Computed values

scalar-relativistic ωB97M-V gives the isolated neutral Mn–Fe diatomic system (energies in the center-of-mass system, collision at zero impact parameter, lowest state found) (remark: not checked against measurements) an internuclear separation at closest approach for E = 1000 eV of 0.512 angstrom and an internuclear separation at closest approach for E = 3000 eV of 0.3549 angstrom. r²SCAN predicts that Zn-doped Σ9 (221)[1-10] symmetric tilt grain boundary in bcc Mo (solute concentration at the boundary of 1 atom/0.89 nm²) (remark: this method missed its lab check) has a minimum segregation energy over all sites, relative to a substitutional site in bulk Mo (negative if bound) of -1.03 eV. HSE06 on r2SCAN geometries gives an O atom (bonded to 2 In and 1 Ga; 3.32 Å from the defect) at an O vacancy holding two H (charge +2; as one H on metal and a hydroxyl; the missing O was bonded to 2 In, 1 Ga and 1 Zn; nearest metals Ga at 1.9 Å, In at 2.2 Å, In at 2.6 Å, Zn at 2.6 Å and Zn at 3.5 Å) in low-density amorphous structure of InGaZnO4 at 4.75 grams per cubic centimetre (remark: such values missed their lab check; a learned potential made the glass) a ¹⁷O quadrupole coupling constant (C_Q) of 4.90 MHz. CCSD(T)//ωB97X-D3(BJ) gives the SiH2(NiPr2)⁻ + SiH3 channel of dissociative attachment to Si2H5(NiPr2) in the gas phase (parent molecule: (diisopropylamino)disilane) (remark: not checked against measurements) a thermodynamic threshold (T = 0 K) of 2.01 eV. HSE06 predicts that the Os(Si) defect in alpha-quartz SiO2 (charge +1, spin 1/2, about C2 symmetry, nucleus: O with 1 Si at 1.67 Å and 1 Os at 1.83 Å, 1.83 Å from the atom with the most spin, mean of 2 alike) has a Fermi contact hyperfine coupling a_iso of ¹⁷O of -7.99 MHz, an anisotropic ¹⁷O hyperfine coupling constant b (A∥ = a + 2b) of -17.8 MHz, a nuclear quadrupole coupling constant of ¹⁷O of -6.69 MHz, an electric field gradient asymmetry parameter of 0.18, a spin density integrated over the atom's Voronoi cell of 0.089 electrons and a s-projected spin magnetization within the atom's PAW sphere of 0.001 electrons. rev-vdW-DF2 gives the elementary step SiH2N(C(CH3)(NCH3))(CH3)* → SiH2* + Me-amd* on the (111) surface of nickel (Me-amd: N,N'-dimethylacetamidinate) a N-Si bond length in the transition state (breaking bond) of 2.55 angstrom, a magnitude of the TS imaginary frequency with the slab atoms held fixed of 145 cm-1, a net atomic Bader charges summed over the adsorbate in the transition state of 0.02 e and a ZPE correction to Ea,fwd of -0.05 eV. LAK on r2SCAN geometries predicts that an In atom (with a share of the trapped electrons; neighbours O at 2.09, 2.20 and 2.27 Å; nearest metal In at 3.09 Å; 1.62 Å from the defect) at an O vacancy (charge 0; the missing O was bonded to 4 In; nearest metals In at 1.6 Å, In at 2.1 Å, In at 2.1 Å and In at 2.7 Å) in amorphous In2O3 (a-In2O3) (remark: such values missed their lab check, which had only other elements; a learned potential made the glass; it may ionize in a larger cell; the sign means little, as η is near 1) has a C_Q (e²qQ/h) of ¹¹⁵In of -243 MHz and a quadrupolar asymmetry parameter ηQ of 0.89. LDA predicts that a rutile (TiO2)_16 cell with Be occupying 1 of the Ti sites and 1 of the interstitial sites (lowest arrangement found, stress-free, space group C2/m, the ideal rutile cell's axes a ≤ b, single domain at 0 K and fixed strain) (remark: the same calculation in r2SCAN+rVV10 missed its lab check; the rutile cell is partly reconstructed; the rutile cell can't hold a distortion that may lower it; undoped rutile TiO2 comes out much too soft) has a minimum principal static relative permittivity of 70.4, a middle eigenvalue of ε_static of 132 and a maximum principal static relative permittivity of 187. r²SCAN predicts that an H atom (of a hydroxyl; nearest O at 0.999 and 1.67 Å; its O has Ga at 1.87 Å (which has 4 O), Zn at 1.96 Å (4 O)) at interstitial H (charge -1; as a hydroxyl; nearest metals Ga at 2.4 Å, Zn at 2.6 Å, Zn at 2.8 Å, In at 2.9 Å and Ga at 3.0 Å) in a-InGaZnO (In:Ga:Zn = 4:2:3) (remark: such values missed their lab check, which had only other elements; a learned potential made the glass; metals trap two of the electrons, and in HSE06 such forms are almost never as stable as charge +1) has a ²H quadrupole coupling C_Q (eQV_zz/h) of 0.195 MHz and a quadrupolar asymmetry parameter ηQ of 0.09. RPBE gives diffusion of the N vacancy along the (10-13) twin boundary in WC-type TaN (remark: not checked against measurements) a [1-210] migration barrier of 1.82 eV, a [30-3-2] migration barrier of 4.02 eV, a lowest-direction migration energy relative to bulk of -1.95 eV and a migration barrier in the easiest direction minus the bulk's, plus the segregation energy of -4.33 eV. rev-vdW-DF2 gives the reaction Ru(C6H6)(tmm)* → Ru(cyclo[CCHCHCHCHCH])(tmm)* + H* on Ru(0001) (tmm: trimethylenemethane) a C-H bond length in the transition state (breaking bond) of 1.60 angstrom, a magnitude of the TS imaginary frequency with the slab atoms held fixed of 861 cm-1, a net atomic Bader charges summed over the adsorbate in the transition state of -0.32 e and a ZPE correction to Ea,fwd of -0.17 eV. r2SCAN-D4//ωB97X-D3(BJ) gives electron-impact ion-pair formation from gas-phase AsH(NH2) yielding AsH⁺ and NH2⁻ (remark: not checked against measurements) a thermodynamic threshold (T = 0 K) of 11.92 eV. scalar-relativistic r2SCAN predicts that the isolated neutral Ti–Tc diatomic system (lowest-lying state found, taken as positive with the positive pole at Tc) has a permanent dipole moment (PDM) at R = 0.6 Å of -2.54 D, a permanent dipole moment (PDM) at R = 0.7 Å of -1.39 D, a permanent dipole moment (PDM) at R = 0.8 Å of -0.80 D, a permanent dipole moment (PDM) at R = 0.9 Å of -1.31 D, a permanent dipole moment (PDM) at R = 1 Å of -2.20 D and a permanent dipole moment (PDM) at R = 1.1 Å of -2.87 D. HSE06-D3(BJ)//r2SCAN+rVV10 predicts that the etch reaction GaF3(s) + 2 HCl(g) → GaFCl2(g) + 2 HF(g) of GaF3 bulk phase (R-3c) (remark: only r2SCAN+rVV10 has a lab check's verdict) has a net reaction energy per atom removed of 1.61 eV. optB88-vdW//rev-vdW-DF2 gives Si-terminated PtSi(011) slab (axes b < a < c) carrying adsorbed SiCl3CH3 (remark: the same calculation in rev-vdW-DF2 missed its lab check) an adsorption energy (negative values indicate binding) of -0.53 eV and a formation energy w.r.t. CH4(g) + SiH4(g) + HCl(g) + H2(g) of -2.99 eV. r²SCAN predicts that Gd-substituted wurtzite AlN (33.3% cation-site substitution) (uniform switching path through layered-hexagonal, (0001) film, ε_biax = -1%, one quasirandom Al32Gd16N48 cell) (remark: the same calculation in r2SCAN+rVV10 missed its lab check; real films switch at far lower fields) has an intrinsic switching field from the maximum slope of the energy path, forward of 37.5 MV/cm and an intrinsic switching field from the maximum slope of the energy path, backward of 37.7 MV/cm. r²SCAN predicts that Al (Fm-3m) (in compression along [110], other stresses relaxed) (remark: past the first instability in r2SCAN) has an Al–Al bond length (most elongated bond, 14% compressive strain) of 2.926 angstrom, an Al–Al bond length (most elongated bond, 16% compressive strain) of 2.944 angstrom, an Al–Al bond length (most elongated bond, 18% compressive strain) of 2.957 angstrom, an Al–Al bond length (most elongated bond, 20% compressive strain) of 2.974 angstrom, an Al–Al bond length (most elongated bond, 22% compressive strain) of 3.010 angstrom and an Al–Al bond length (most elongated bond, 24% compressive strain) of 3.066 angstrom. r²SCAN gives the Σ5 (310)[001] symmetric tilt coincidence-site-lattice boundary in CsCl-type RuAl with Ag occupying the Ru site (substitutional at a Ru site 2.5 Å from the GB plane, one solute per 0.84 nm²) (remark: not checked against measurements) an E_seg relative to a substitutional site in bulk RuAl (negative if bound) of 0.44 eV. rev-vdW-DF2 predicts that a cluster of 6 Ru atoms on the bare AlN(10-10) surface (unreacted on the surface) (remark: the same calculation in r2SCAN+rVV10 missed its lab check; a larger cell may hold a lower, longer shape; the program warned about an electronic state; the flat form isn't level) has an energy of the heaped or upright form less the flat-lying form of 0.39 eV. HSE06 gives the O(C) defect in 3C-SiC (3C polytype, charge +1, spin 1/2, about Td symmetry, nucleus: O with 4 Si at 1.99 to 2.02 Å, part of the defect, 1.99 Å from the atom with the most spin) (remark: the cell is far too small for this state) a Fermi contact hyperfine coupling a_iso of ¹⁷O of -117 MHz, an anisotropic ¹⁷O hyperfine coupling constant b (A∥ = a + 2b) of 0.00 MHz, a nuclear quadrupole coupling constant of ¹⁷O of 0.00 MHz, a spin density integrated over the atom's Voronoi cell of 0.020 electrons, a s-projected spin magnetization within the atom's PAW sphere of 0.012 electrons and a p contribution to the site's PAW-sphere spin magnetisation of -0.004 electrons. r2SCAN-D4/SMD//B3LYP-D4 predicts that the HF-facilitated reaction of water with Si(OH)2F-F that breaks the Si–F bond in aqueous solution (associative pathway, 3 additional explicit waters, etchant concentration 1 mol/L) (remark: this method missed its lab check) has a largest free energy barrier at 25 °C measured from the reactants or any preceding minimum of 50.2 kJ mol⁻¹ and a log10 of the Eyring rate constant per bond (s⁻¹) at 25 °C and 1 M etchant of 4.0. transition-state theory on ωB97M-V//r2SCAN+rVV10 gives the reaction Ru(tmm)(CO)3 → Ru(tmm)(CO)2* + CO (Ru(tmm)(CO)3 = tricarbonyl(trimethylenemethane)ruthenium) at a full inhibitor layer of bis(dimethylamino)dimethylsilane (bound by SiMe2(NMe2)2 + H* → SiC4H12N* + C2H7N; 2.0 per nm²), less one molecule per cell, on amorphous TiO2 with 4.1 OH/nm² (1.46 nm² supercell, gas pressure 10 Pa) (remark: not checked against measurements; one patch of a glass that a learned potential made; with estimated vibrations) a log10 of net reaction events per site per second at 150 °C, disregarding competing reactions of -11.2, a log10 of net reaction events per site per second at 250 °C, disregarding competing reactions of -9.2 and a log10 of net reaction events per site per second at 350 °C, disregarding competing reactions of -7.9. r²SCAN gives an O atom (bonded to 3 Ga; 3.70 Å from the defect) at an O vacancy holding two H (charge +2; as one H on metal and a hydroxyl; the missing O was bonded to 3 Ga; nearest metals Ga at 1.8 Å, Ga at 1.9 Å, Ga at 2.4 Å, Ga at 3.1 Å and Ga at 3.5 Å) in amorphous Ga2O3 (a-Ga2O3) (remark: such values missed their lab check; a learned potential made the glass) a ¹⁷O quadrupole coupling constant (C_Q) of 5.04 MHz and a quadrupolar asymmetry parameter ηQ of 0.39. ωB97M-V/SMD//B3LYP-D4 with no outer waters gives aqueous-phase [BiCl(H2O)7]2+ (spin singlet, dodecahedral coordination) a highest occupied molecular orbital (HOMO) energy of -10.379 eV, an orbital energy of the possibly diffuse LUMO of 0.404 eV, a solvation energy ΔE_solv in implicit solvent of -947.1 kJ mol⁻¹ and an electric dipole moment with respect to the center of mass of 10.78 D. HSE06 predicts that polar orthorhombic (Pca21) HfO2 with La on 12.5% of the cation sites and W on 6.25% of the cation sites (stress-free, one quasi-random Hf26La4W2O64 cell) has an average clamped static dielectric constant of 26.6, a static dielectric tensor component ε11 at fixed strain, with 1 along the long axis a of 20.3, a static dielectric constant along b at fixed strain of 31.9 and a static relative permittivity εr along the polar c-axis at constant strain of 27.5. transition-state theory on r2SCAN+rVV10 predicts that MoCl5 adsorbed on a full inhibitor layer of 1,2,4-triazole (bound by triazole + OH* → C2H2N3* + H2O; 2.7 per nm²), less one molecule per cell, on amorphous Al2O3 with 7.2 OH/nm² (1.11 nm² surface unit cell) (remark: not checked against measurements; one patch of a glass that a learned potential made; the slab has a lower form; with estimated vibrations) has an Arrhenius activation energy for molecular desorption (400 °C) of 1.72 eV, a log10 of the prefactor of molecular desorption in s⁻¹ at 400 °C of 18.1, a log10(k_des/s⁻¹) for molecular desorption at 250 °C of 1.5, a log10(k_des/s⁻¹) for molecular desorption at 400 °C of 5.2 and a log10(k_des/s⁻¹) for molecular desorption at 550 °C of 7.6. PBEsol + Boltzmann transport with a constant mean free path predicts that trigonal SrAl2H2 (P-3m1, trigonal) (relaxed using the r2SCAN functional) (remark: not checked against measurements) has a Δρ⊥/ρ0 (orbital, averaged over three axes, Bλ = 100 T·nm) of 1.8 %, a Δρ⊥/ρ0 (orbital, averaged over three axes, Bλ = 1000 T·nm) of 110 %, a longitudinal orbital MR (three-axis average, field × mean free path = 100 T nm) of 0.55 % and a longitudinal orbital MR (three-axis average, field × mean free path = 1000 T nm) of 20 %. r2SCAN+rVV10 predicts that a single layer of Ga2Se3 adopting an α-In2Se3-type lattice (with +1% strain applied biaxially, polarization flipped uniformly at constant lattice parameters) (remark: not checked against measurements) has a switching barrier of 30.80 meV per 5-atom cell. ωB97M-V/SMD//B3LYP-D4 predicts that the transition state in the aqueous cleavage of the Si-O bond of Si(CH3)3-OSiH3 (a cluster model of a low-k organosilicate) by water (helped by H3PO4) (3 further explicit waters, etchant at 1 mol/L, direct path with no adduct; at this point: Si-O forms, Si-O breaks and 2 H transfers) has a Wiberg bond index (WBI) for the Si-O bond to the departing group of 0.22, an IAO-derived charge of the silicon center of 1.51 e, a leaving-oxygen IAO charge of -0.88 e and a bond order (Wiberg) of the nascent Si–O bond of 0.42. LDA gives perovskite SrTiO3 ((111) film clamped to the lattice of BaSnO3, space group Cc, pseudocubic axes a ≤ b ≤ c) (remark: not checked against measurements; the cell is polar, so this may be a frozen ferroelectric's response; omits the quantum motion that keeps real SrTiO3 non-polar) an ionic polarization P_ion (nominal charges) of 38.7 μC cm⁻². rev-vdW-DF2 gives the sublimation Be(BH4)2(s) → Be(BH4)2(g) (chain structure, space group I41cd, 8 formula units per primitive cell) (remark: this method missed its lab check on differences between like compounds; probably too high, as the crystal has no thermal expansion or disorder) an entropy of sublimation at 298 K and 1 bar of 196 J/(mol K). r2SCAN+rVV10 with HSE06 band edges gives the Ru(i) defect in tungstenite (WS2) (P63/mmc, hexagonal) (remark: a lower state may be missing; such peaks were too low in GaN) a peak emission energy Eem for hole capture at charge -1 (if radiative) of 0.73 eV.